Calculated properties

When Pd2 Zn1 Zr1 (Fm-3m) is calculated with DFT (r2SCAN), the elastic tensor component C11 is 174 GPa, the elastic tensor component C12 is 147 GPa and the elastic tensor component C44 is 38.2 GPa.
When Rh4AuIn3 (P4/mmm) is calculated with DFT (r2SCAN), the elastic tensor component C11 is 286 GPa, the elastic tensor component C12 is 92.1 GPa, the elastic tensor component C13 is 157 GPa, the elastic tensor component C33 is 219 GPa, the elastic tensor component C44 is 97.1 GPa and the elastic tensor component C66 is 29.9 GPa.
We ran DFT (r2SCAN) on Ru3 V2 W1 (P4/mmm) and found that its elastic tensor component C11 is 446 GPa, its elastic tensor component C12 is 192 GPa, its elastic tensor component C13 is 229 GPa, its elastic tensor component C33 is 392 GPa, its elastic tensor component C44 is 110 GPa and its elastic tensor component C66 is 97.4 GPa.
We ran r2SCAN+rVV10 on Ba3 S2 Se1 (Immm) and found that its elastic tensor component C11 is 76.7 GPa, its elastic tensor component C12 is 15.7 GPa, its elastic tensor component C13 is 41.1 GPa, its elastic tensor component C22 is 101 GPa, its elastic tensor component C23 is 15.6 GPa and its elastic tensor component C33 is 76.7 GPa.
We ran DFT (r2SCAN) on BaRh2 (Fd-3m) and found that its elastic tensor component C11 is 144 GPa, its elastic tensor component C12 is 85.9 GPa and its elastic tensor component C44 is 32.6 GPa.
We ran r2SCAN+U on CaV3O8 (C2/m) and found that its elastic tensor component C46 is -5.7 GPa.
When Ca1 P2 Sr1 (P-62m) is calculated with r2SCAN+rVV10, the elastic tensor component C11 is 94.9 GPa, the elastic tensor component C12 is 35.0 GPa, the elastic tensor component C13 is 30.2 GPa, the elastic tensor component C33 is 104 GPa and the elastic tensor component C44 is 36.6 GPa.
When NH₄NaPO₃F·H₂O (Pc) is calculated with r2SCAN+rVV10, the elastic tensor component C44 is 9.1 GPa, the elastic tensor component C55 is 14.5 GPa, the elastic tensor component C66 is 18.3 GPa, the elastic tensor component C15 is 1.8 GPa, the elastic tensor component C25 is 2.2 GPa and the elastic tensor component C35 is 2.4 GPa.
When Ag5 Al2 Sr1 (Immm) is calculated with DFT (r2SCAN), the elastic tensor component C11 is 77.5 GPa, the elastic tensor component C12 is 59.7 GPa, the elastic tensor component C13 is 47.5 GPa, the elastic tensor component C22 is 113 GPa, the elastic tensor component C23 is 58.9 GPa and the elastic tensor component C33 is 92.3 GPa.
We ran DFT (r2SCAN) on In1 Mn1 Ta6 (Pm-3) and found that its elastic tensor component C11 is 356 GPa, its elastic tensor component C12 is 90.8 GPa and its elastic tensor component C44 is 82.4 GPa.
We ran DFT (r2SCAN) on Ba2 Sr1 (P-3m1) and found that its elastic tensor component C11 is 20.0 GPa, its elastic tensor component C12 is 5.1 GPa, its elastic tensor component C13 is 2.2 GPa, its elastic tensor component C33 is 24.0 GPa, its elastic tensor component C44 is 5.2 GPa and its elastic tensor component C14 is -2.8 GPa.
We ran DFT (r2SCAN) on B2 Ca1 Pt7 Sr2 (R-3m) and found that its elastic tensor component C11 is 254 GPa, its elastic tensor component C12 is 98.4 GPa, its elastic tensor component C13 is 85.4 GPa, its elastic tensor component C33 is 248 GPa, its elastic tensor component C44 is 49.1 GPa and its elastic tensor component C14 is 7.9 GPa.